Computed values

DFT-r2SCAN gives MnAc$_{2}$SbS$_{6}$ (P2$_{1}$/c) an electronic DOS at the Fermi energy of 0.12 per eV per atom.

DFT-r2SCAN predicts that Rh$_{5}$Si$_{2}$B (Pbam) has an electronic DOS at the Fermi energy of 0.38 per eV per atom.

r²SCAN+rVV10 predicts that RbAmTe4 (P4/nbm) has an electronic DOS at the Fermi energy of 0.47 per eV per atom.

DFT-r2SCAN predicts that V$_{6}$Zr$_{2}$Sb$_{9}$ (P4/nmm) has an electronic DOS at the Fermi energy of 0.53 per eV per atom.

DFT-r2SCAN gives AlAu$_{6}$Cu$_{2}$ (Fmmm) an electronic DOS at the Fermi energy of 0.28 per eV per atom.

DFT-r2SCAN gives CuPt$_{5}$Ti$_{6}$ (C2/m) an electronic DOS at the Fermi energy of 0.66 per eV per atom.

DFT-r2SCAN gives GaCr$_{2}$N (P6$_{3}$/mmc) an electronic DOS at the Fermi energy of 0.48 per eV per atom.

DFT-r2SCAN gives DyNi4Si (Cmmm, No. 65) an electronic DOS at the Fermi energy of 0.58 per eV per atom.

DFT-r2SCAN predicts that Nb$_{3}$La$_{2}$Si$_{4}$ (P2$_{1}$/c) has an electronic DOS at the Fermi energy of 0.53 per eV per atom.

DFT-r2SCAN gives Y3CF3 (R-3) an electronic DOS at the Fermi energy of 0.46 per eV per atom.

DFT-r2SCAN predicts that ZnMg$_{4}$La (P$\bar{6}$2m) has an electronic DOS at the Fermi energy of 0.38 per eV per atom.

DFT-r2SCAN gives Zn$_{8}$AuIr$_{2}$ (Cmmm) an electronic DOS at the Fermi energy of 0.33 per eV per atom.